First-principles data

Calculations on LaLuO3 (Pnma) (at 4 GPa) with rSCAN (remark: doubtful: it includes the strain energy of another functional's geometry) yield a relative enthalpy ΔH vs. the R-3c polymorph of -49.66 meV per atom.

Calculations on CuBiS3 (C2/m) (at 6 GPa) with DFT-PBEsol yield a relative enthalpy ΔH vs. the R-3c polymorph of -149.0 meV per atom.